Simulation summary

compound  space group  method  remark  result
cubic Ga1 Li1 Rh2  #225  RPA@r2SCAN  -  energy of formation -0.52 eV/atom
rhombohedral Cd2 Nb1 O6 Y1  #146  PBEsol  -  calculated smallest direct gap 2.607 eV
tetragonal Ag1 Cd2 Pt1  #123  HSE06  doubtful: it includes the strain energy of another functional's geometry  energy of formation -0.26 eV/atom
monoclinic Al1 Cu1 S1 Se1  #9  HSE06  -  calculated band gap 2.69 eV